| Crystal | System | Method | Remark | Log10 of the reaction probability per collision from the gas (300 °C, if the layer doesn't block it) |
|---|---|---|---|---|
| WO2Cl2(ads) → WOCl2(ads) + O(ads) on Si-terminated tetragonal WSi2(112), CH3-precovered at 4.8 nm⁻² | supercell area of 1.24 nm² | harmonic transition-state theory on rev-vdW-DF2 | this method missed its lab check on clean surfaces' barriers; the saddle has no imaginary mode on a rigid slab; the surface itself rearranges; the layer rearranges into a higher form than its reference, and a lower one may exist; may be too fast, as any rise to the separated fragments isn't counted | 0.0 |
| the reaction CH3CH(CH3)OH* → CH3CH(CH2)OH* + H* on Mo(110) precovered with 2.3 acac per nm² | 1.75 nm² cell, acac: acetylacetonate | harmonic transition-state theory on r²SCAN+rVV10//rev-vdW-DF2 | the same calculation in rev-vdW-DF2 missed its lab check on clean surfaces' barriers; the layer has a lower arrangement that the search missed; any barrier to entering the layer is left out; may be too fast, as any rise to the separated fragments isn't counted | -3.4 |
| decomposition of SiH4* to SiH3* + H* over silicon-terminated NbSi2(10-12) with preadsorbed fluorine (16.3 atoms/nm²) | supercell area of 1.53 nm² | harmonic transition-state theory on RPBE//rev-vdW-DF2 | the layer has a lower arrangement that the search missed; the surface itself rearranges; the layer rearranges into a higher form than its reference, and a lower one may exist; may include a further rebuilding of the surface | -22.9 |
| Cl loss from SiCl4* to form SiCl3* and Cl* on the Si-terminated (111) facet of C54-type TiSi2 already bearing 13.2 F adatoms per nm² | supercell area of 1.36 nm² | harmonic transition-state theory on RPBE//rev-vdW-DF2 | the layer has a lower arrangement that the search missed; the barrier may be too high, as the path starts above the reactants' lowest state; the surface itself rearranges; counts from the reactant's rearranged layer; the top may be too high, as its layer is in a higher form than the reactant's; the search may have missed a lower arrangement of the layer; may include a further rebuilding of the surface; the layer is metastable; may be too fast, as any rise to the separated fragments isn't counted | -38.4 |